Calculated properties

We ran r²SCAN on cubic MgO (111) in Fm3̄m (outermost Mg atom on one side of a stepped slab, thickness 17.0 Å, in-plane cell 5.93 Å × 5.93 Å, cell angle 60°) (remark: may depend on the slab's thickness) and found that its Bader charge is 1.63 e and its nearest Mg–O separation is 1.877 Å. When solid Al2(OSiMe3)2Cl4 (P21/c molecular crystal with 2 formula units in the primitive unit cell) is calculated with PBE0-D4//rev-vdW-DF2 (remark: the same calculation in rev-vdW-DF2 missed its lab check on differences between like compounds; melting and decomposition are ignored; this method overstates metal-organics' vapor pressures, on average over tenfold), the log10(p_vap/Pa) at 25 °C is -0.6 and the log10(p_vap/Pa) at 50 °C is 0.8.